DFT results

Crystal & Space group & Case & Functional & Remark & Work function [eV] \\
\hline
Ta$_{2}$Ti$_{2}$C$_{3}$ & C2/m & (0 0 1)-oriented surface, t$_{film}$ = 15.5 Å & PBEsol & - & 3.25 \\
Zn$_{3}$AgRh$_{2}$ & P4/mmm & (1 1 0)-oriented surface, t$_{film}$ = 8.6 Å & r²SCAN & - & 4.66 \\
LaSr$_{2}$F$_{8}$ & Immm & (0 0 1)-oriented surface, t$_{film}$ = 12.1 Å & HSE06 & - & 7.39 \\
MgLaCu & P-62m & (10-10) surface, 19.8 Å film & EV93 & - & 2.50 \\
VHf$_{4}$N$_{4}$ & I4/m & (1 0 0)-oriented surface, t$_{film}$ = 3.4 Å & PBEsol & - & 2.92 \\
Mo$_{2}$Hf$_{2}$C$_{3}$ & C2/m & (1 1 0)-oriented surface, t$_{film}$ = 9.0 Å & rev-vdW-DF2 & - & 3.20 \\
Ga$_{5}$CuTi$_{4}$ & P4/m & (1 0 1)-oriented surface, t$_{film}$ = 13.1 Å & HSEsol & - & 3.83 \\
TlVF$_{2}$ & R$\bar{3}$m & (11$\bar{2}$0)-oriented surface, t$_{film}$ = 6.5 Å & HSEsol & doubtful: this k-mesh is coarse for a metal & 2.78 \\
LaZnNiGe2 & I-4m2 & (100) surface, 8.3 Å film & r²SCAN & - & 3.87 \\
PdNb$_{3}$S$_{6}$ & R$\bar{3}$ & (11$\bar{2}$0)-oriented surface, t$_{film}$ = 11.6 Å & PBEsol & - & 5.29 \\
ZnCoMn$_{2}$ & P4mm & (1 1 0)-oriented surface, t$_{film}$ = 4.0 Å & v2-sregTM & - & 4.58 \\
Al$_{12}$Re & Im$\bar{3}$ & (0 0 1)-oriented surface, t$_{film}$ = 3.7 Å & PBEsol & - & 4.18 \\
TiHf$_{2}$Te$_{6}$ & - & point defect v$_\text{Te}^{0}$ (next to 3 Hf) in a sheet, 27-atom simulation cell & r2SCAN+SOC & - & 4.64 \\
GaFe$_{4}$Ti$_{3}$ & P4/mmm & (1 1 0)-oriented surface, t$_{film}$ = 6.2 Å & PBEsol & - & 4.65 \\
GdSi & - & (010) film, about 8 Å thick, with Ti for the outermost Gd & PBEsol & - & 4.50 \\
Al$_{2}$Cr & I4$_{1}$/amd & (0 0 1)-oriented surface, t$_{film}$ = 5.8 Å & HSE06 & doubtful & 4.49 \\